Crystal; Space group; System; Method; Remark; Result; observed
Pb2CdS3; Imm2; P substituting for S (4-fold site), 1 in 15; HSE06; -; "computed width of the largest electronic gap close to E_F 0.962 eV; computed E_gap (HOMO-LUMO) 0.000 eV"; -
tetragonal scheelite BiVO4; -; Cr_V defect, 1 in 4; r2SCAN0; doubtful: the cells may differ in a second way, such as a distortion that only some of them made, so their differences needn't come from the stated change; "computed width of the largest electronic gap close to E_F 3.305 eV; computed E_gap (HOMO-LUMO) 3.305 eV"; -
SnSb2Te4; R-3m, #166; Sc_Sb defect, 1 in 8; revPBE0; -; "computed width of the largest electronic gap close to E_F 1.391 eV; computed E_gap (HOMO-LUMO) 1.391 eV"; -
GaAlNP; Pmn21; neutral Ga-on-P antisite, 32-atom cell; HSE06; -; "computed width of the largest electronic gap close to E_F 0.837 eV; computed E_gap (HOMO-LUMO) 0.837 eV"; -
Cd5STe4; I-4m2, #119; -; DD-r2SCANH; -; "computed width of the largest electronic gap close to E_F 1.773 eV; computed E_gap (HOMO-LUMO) 1.773 eV"; -
Cs4Sb2O5; Cm, #8; neutral V_O defect (3-fold site), 44-atom cell; HSE06; -; "computed width of the largest electronic gap close to E_F 2.249 eV; computed E_gap (HOMO-LUMO) 2.249 eV"; -
NaSr2LaS4; P2/m, #10; -; HSE06; -; "computed width of the largest electronic gap close to E_F 2.605 eV; computed E_gap (HOMO-LUMO) 2.605 eV"; -
Y2CN2O2; P6_3/mmc, #194; neutral O_i defect, 42-atom cell; RS-DDH; -; "computed width of the largest electronic gap close to E_F 5.486 eV; computed E_gap (HOMO-LUMO) 5.486 eV"; -
In7GaSe4S4; P1, #1; -; HISS; -; "computed width of the largest electronic gap close to E_F 1.796 eV; computed E_gap (HOMO-LUMO) 1.796 eV"; -
ScGaO3; R3, #146; -; DD-RSH-CAM; -; "computed width of the largest electronic gap close to E_F 7.271 eV; computed E_gap (HOMO-LUMO) 7.271 eV"; -
Hf2TiS4Se2; P-3m1; -; r2SCAN+D3(BJ); -; "computed width of the largest electronic gap close to E_F 0.253 eV; computed E_gap (HOMO-LUMO) 0.253 eV"; -
Pb4S2SeTe; R-3m, #166; Ga_Pb defect (next to 3 S and 3 Se), 1 in 16; r2SCAN; -; "computed width of the largest electronic gap close to E_F 0.547 eV; computed E_gap (HOMO-LUMO) 0.000 eV"; -
CaAgAsO4; Cmcm, #63; neutral As_Ag defect, 28-atom cell; RS-DDH; -; "computed width of the largest electronic gap close to E_F 3.018 eV; computed E_gap (HOMO-LUMO) 3.018 eV; net magnetic moment of the simulation cell (spin only) 2 μB; largest local spin magnetic moment μ_spin 0.708 μB"; -
CdZn7Se2Te6; Pmm2, #25; neutral Cu_i defect, 32-atom cell; PBEsol; -; "computed width of the largest electronic gap close to E_F 0.794 eV; computed E_gap (HOMO-LUMO) 0.000 eV"; -
ilmenite-type LiNbO3; R-3, #148; Zn_Nb defect, 25% Zn; TASK; -; "computed width of the largest electronic gap close to E_F 2.814 eV; computed E_gap (HOMO-LUMO) 0.283 eV"; undoped LiNbO3 (R3c): optical gap = 3.8 eV (single crystal, approximate, absorption edge at 330 nm)
BaLa2ZnS5; I4/mcm; Cd substituting for Zn, 1 in 4; r2SCAN+SOC; -; "computed width of the largest electronic gap close to E_F 1.782 eV; computed E_gap (HOMO-LUMO) 1.782 eV"; -
AsS2; P2_1, #4; Te_S defect (site 6 of 8), 2.08% Te; LC-ωPBE; -; "computed width of the largest electronic gap close to E_F 6.549 eV; computed E_gap (HOMO-LUMO) 6.549 eV"; -
InAlPAs; Pmm2; neutral As-on-Al antisite (next to 4 As), 32-atom cell; B1WC; -; "computed width of the largest electronic gap close to E_F 0.728 eV; computed E_gap (HOMO-LUMO) 0.728 eV"; -
1T-HfS2; -; Zn_Hf defect, 1 in 9; r2SCAN+D3(BJ); doubtful: the moment doesn't fit the electron count, so bands are partly filled on this k-mesh; "computed width of the largest electronic gap close to E_F 1.316 eV; computed E_gap (HOMO-LUMO) 0.000 eV"; HfS2 (P-3m1): band gap = 1.96 eV (n-type)
rhombohedral Bi2Se3; R-3m; Sc substituting for Bi, 25% Sc; LDA; -; "computed width of the largest electronic gap close to E_F 0.598 eV; computed E_gap (HOMO-LUMO) 0.598 eV"; undoped Bi2Se3 (tetradymite, R-3m): band gap = 0.27 eV (298 K)
Mg2Cd3Se5; Cm, #8; As_Se defect (site 1 of 5), 1 in 15; r2SCAN; -; "computed width of the largest electronic gap close to E_F 1.071 eV; computed E_gap (HOMO-LUMO) 0.228 eV"; -
CuAlSeTe; I2_12_12_1, #24; neutral V_Cu defect, 32-atom cell; HSE06; -; "computed width of the largest electronic gap close to E_F 1.920 eV; computed E_gap (HOMO-LUMO) 0.000 eV"; -
Ga4AlP5; R3m; -; PBEsol; -; "computed width of the largest electronic gap close to E_F 1.441 eV; computed E_gap (HOMO-LUMO) 1.441 eV"; -
CaCoC2O6; R-3, #148; neutral V_Co defect, 40-atom cell; r2SCAN; -; "computed width of the largest electronic gap close to E_F 0.709 eV; computed E_gap (HOMO-LUMO) 0.000 eV"; -
SrI2-type EuI2; -; neutral V_I defect (3-fold site), 24-atom cell; HISS; doubtful; computed width of the largest electronic gap close to E_F 2.744 eV; -
K2NiF4-type Ba2ZrO4; -; Sr_Zr defect, 1 in 5; revPBE0; -; "computed width of the largest electronic gap close to E_F 3.675 eV; computed E_gap (HOMO-LUMO) 0.848 eV; net magnetic moment of the simulation cell (spin only) 2 μB; largest local spin magnetic moment μ_spin 0.861 μB"; -
Bi2SiO5; Cmc21; S substituting for O (1-fold site), 1 in 20; r2SCAN+D3(BJ)-ATM; -; "computed width of the largest electronic gap close to E_F 2.947 eV; computed E_gap (HOMO-LUMO) 2.947 eV"; -
CdIn2O4; I41/amd; Ag substituting for Cd, 1 in 4; HSE06; doubtful: the run may have ended in a false, metastable or unconverged electronic or spin state; "computed width of the largest electronic gap close to E_F 1.169 eV; computed E_gap (HOMO-LUMO) 0.000 eV; largest local spin magnetic moment μ_spin 0.341 μB"; -
Ba2MgGe2O7; P-421m; Sn substituting for Ge, 1 in 4; HSE06; -; "computed width of the largest electronic gap close to E_F 4.986 eV; computed E_gap (HOMO-LUMO) 4.986 eV"; -
YSc2AlN4; R-3m, #166; neutral V_N defect (next to 3 Sc and 3 Y), 32-atom cell; MGGAC; -; "computed width of the largest electronic gap close to E_F 0.533 eV; computed E_gap (HOMO-LUMO) 0.000 eV"; -
SrHfO3; Cmcm, #63; Na_Sr defect (4-fold site), 12.5% Na; r2SCAN+rVV10; -; "computed width of the largest electronic gap close to E_F 4.681 eV; computed E_gap (HOMO-LUMO) 0.000 eV"; undoped SrHfO3 (cubic perovskite, Pm-3m): band gap = 6.1 eV
Ti2Cl3Br3; P-62m; -; HSE06+D3(BJ); doubtful; computed width of the largest electronic gap close to E_F 1.636 eV; -